We ran r2SCAN with half a core hole on an O atom (neighbours Zn at 1.91 Å (which has 4 O), Zn at 2.00 Å (4 O), Zn at 2.01 Å (4 O), In at 2.13 Å (4 O); 2.89 Å from the defect) at an O vacancy (charge 0; the missing O was bonded to 1 In and 2 Zn; nearest metals Zn at 1.4 Å, Zn at 1.7 Å, In at 1.9 Å, Zn at 3.4 Å and Zn at 3.5 Å) in amorphous In-Zn-O with In:Zn = 1:1 (broadened by 1 eV, energy scale aligned to the experimental peak of ZnO) (remark: such values missed their lab check; a learned potential made the glass) and found that its O K-edge absorption threshold (taken at a cross-section of 0.25 Mb) is 531.99 eV, its center of gravity of the O K-edge absorption from 528 to 548 eV is 538.84 eV, its O K-edge NEXAFS peak position (1st of 2) is 534.8 eV and its energy of the 2nd of 2 maxima in the oxygen K-edge X-ray absorption spectrum is 537.5 eV.
When an O atom (neighbours Ga at 1.83 Å (which has 4 O), Ga at 1.89 Å (4 O), Ga at 1.92 Å (4 O); 2.22 Å from the defect) at an O vacancy (charge +2; the missing O was bonded to 3 Ga; nearest metals Ga at 2.0 Å, Ga at 2.1 Å, Ga at 2.2 Å, Ga at 2.9 Å and Ga at 3.5 Å) in amorphous indium gallium zinc oxide with an atomic ratio of In:Ga:Zn = 1:4:1 (broadened by 1 eV, energy scale aligned to the experimental peak of ZnO) is calculated with r2SCAN with a full core hole (remark: such values missed their lab check; a learned potential made the glass; includes a lasting rearrangement of the glass), the O K-edge absorption threshold (taken at a cross-section of 0.25 Mb) is 532.77 eV, the center of gravity of the O K-edge absorption from 528 to 548 eV is 539.05 eV, the O K-edge NEXAFS peak position (1st of 3) is 534.3 eV, the energy of the 2nd of 3 maxima in the oxygen K-edge X-ray absorption spectrum is 540.3 eV and the energy of the 3rd of 3 peaks in the O K-edge XAS spectrum is 543.8 eV.
We ran LAK with a full core hole on r2SCAN geometries on an O atom (of a hydroxyl; neighbours Ga at 2.19 Å (which has 6 O), In at 2.25 Å (5 O), In at 2.31 Å (6 O); H at 0.971 Å; 0.97 Å from the defect) at interstitial H (charge +1; as a hydroxyl; nearest metals Ga at 2.5 Å, In at 2.6 Å, Ga at 2.6 Å, In at 2.6 Å and Ga at 2.7 Å) in amorphous In-Ga-O with In:Ga = 1:5 (broadened by 1 eV, energy scale aligned to the experimental peak of ZnO) (remark: such values missed their lab check; a learned potential made the glass) and found that its O K-edge absorption threshold (taken at a cross-section of 0.25 Mb) is 533.36 eV, its center of gravity of the O K-edge absorption from 528 to 548 eV is 539.08 eV, its O K-edge NEXAFS peak position (1st of 3) is 535.7 eV, its energy of the 2nd of 3 maxima in the oxygen K-edge X-ray absorption spectrum is 538.8 eV and its energy of the 3rd of 3 peaks in the O K-edge XAS spectrum is 542.5 eV.
We ran LAK with a full core hole on r2SCAN geometries on a hydroxyl's O at interstitial H (charge +1) in Ga2O3 (amorphous) (remark: such values missed their lab check; a learned potential made the glass; some sites include a lasting rearrangement of the glass) and found that its mean O K-edge absorption onset over 31 sites (cross-section threshold 0.25 Mb, 1 eV broadening, calibrated to the measured ZnO peak) is 534.14 eV, its lower end of the range of oxygen K-edge onsets across 31 sites (defined at 0.25 Mb, 1 eV spectral broadening, energy axis calibrated with the measured ZnO peak) is 533.02 eV, its maximum O K-edge absorption onset over 31 sites (cross-section threshold 0.25 Mb, 1 eV broadening, calibrated to the measured ZnO peak) is 534.60 eV, its site-to-site variation in the oxygen K-edge onset (1σ, 31 sites) is 0.34 eV, its arithmetic mean of the oxygen K-edge onsets of the 26 sites whose bonding environment is 2 Ga (defined at 0.25 Mb, 1 eV spectral broadening, energy axis calibrated with the measured ZnO peak) is 534.09 eV and its arithmetic mean of the oxygen K-edge onsets of the 5 sites whose bonding environment is 3 Ga (defined at 0.25 Mb, 1 eV spectral broadening, energy axis calibrated with the measured ZnO peak) is 534.36 eV.
We ran r2SCAN with half a core hole on an O atom (neighbours Ga at 1.93 Å (which has 6 O), In at 2.09 Å (5 O), In at 2.12 Å (6 O)) in amorphous In-Ga-O with In:Ga = 1:1 (sample 5, generated by quenching, no defect introduced, smeared by 1 eV, energy axis anchored to the peak position measured for ZnO) (remark: such values missed their lab check; a learned potential made the glass) and found that its O K-edge absorption threshold (taken at a cross-section of 0.25 Mb) is 531.28 eV, its center of gravity of the O K-edge absorption from 528 to 548 eV is 538.65 eV, its O K-edge NEXAFS peak position (1st of 3) is 533.3 eV, its energy of the 2nd of 3 maxima in the oxygen K-edge X-ray absorption spectrum is 534.8 eV and its energy of the 3rd of 3 peaks in the O K-edge XAS spectrum is 541.3 eV.
When an O atom (of a hydroxyl; neighbours Ga at 1.84 Å (which has 4 O), Ga at 1.93 Å (5 O); H at 1.008 Å; 1.01 Å from the defect) at interstitial H (charge +1; as a hydroxyl; nearest metals Ga at 2.3 Å, Ga at 2.5 Å, Ga at 2.5 Å, Ga at 2.7 Å and Zn at 2.8 Å) in amorphous Ga-Zn-O with Ga:Zn = 2:1 (broadened by 1 eV, energy scale aligned to the experimental peak of ZnO) is calculated with r2SCAN with half a core hole (remark: such values missed their lab check; a learned potential made the glass; includes a lasting rearrangement of the glass), the O K-edge absorption threshold (taken at a cross-section of 0.25 Mb) is 534.24 eV, the center of gravity of the O K-edge absorption from 528 to 548 eV is 541.03 eV, the O K-edge NEXAFS peak position (1st of 2) is 538.7 eV and the energy of the 2nd of 2 maxima in the oxygen K-edge X-ray absorption spectrum is 541.4 eV.
We ran LAK with a full core hole on r2SCAN geometries on an O atom (neighbours Zn at 2.01 Å (which has 4 O), Zn at 2.03 Å (4 O), Zn at 2.03 Å (4 O), In at 2.06 Å (5 O)) in amorphous InGaZnO4 (cooled at 270 K/ps) (defect-free, quenched sample 5, 1 eV broadening, energy scale calibrated to ZnO's measured peak) (remark: such values missed their lab check; a learned potential made the glass) and found that its O K-edge absorption threshold (taken at a cross-section of 0.25 Mb) is 531.43 eV, its center of gravity of the O K-edge absorption from 528 to 548 eV is 538.61 eV, its O K-edge NEXAFS peak position (1st of 4) is 534.6 eV, its energy of the 2nd of 4 maxima in the oxygen K-edge X-ray absorption spectrum is 538.4 eV, its energy of the 3rd of 4 peaks in the O K-edge XAS spectrum is 540.5 eV and its energy of the 4th of 4 peaks in the oxygen K-edge X-ray absorption spectrum is 546.2 eV.
We ran r2SCAN with a full core hole on an O atom (neighbours In at 2.08 Å (which has 5 O), In at 2.10 Å (4 O), In at 2.27 Å (4 O), In at 2.30 Å (5 O); 2.69 Å from the defect) at an O vacancy (charge 0; the missing O was bonded to 3 In and 1 Zn; nearest metals Zn at 1.5 Å, In at 2.1 Å, In at 2.1 Å, In at 2.6 Å and In at 3.5 Å) in amorphous indium gallium zinc oxide with an atomic ratio of In:Ga:Zn = 2:1:1 (broadened by 1 eV, energy scale aligned to the experimental peak of ZnO) (remark: such values missed their lab check; a learned potential made the glass; it may ionize in a larger cell) and found that its O K-edge absorption threshold (taken at a cross-section of 0.25 Mb) is 531.44 eV, its center of gravity of the O K-edge absorption from 528 to 548 eV is 538.35 eV, its O K-edge NEXAFS peak position (1st of 4) is 532.6 eV, its energy of the 2nd of 4 maxima in the oxygen K-edge X-ray absorption spectrum is 537.9 eV, its energy of the 3rd of 4 peaks in the O K-edge XAS spectrum is 543.7 eV and its energy of the 4th of 4 peaks in the oxygen K-edge X-ray absorption spectrum is 545.8 eV.